DFT results

formula  symmetry  theory  elastic Debye temperature [K]
WMoPt₂Al₄  #47  DFT-PBEsol  337.1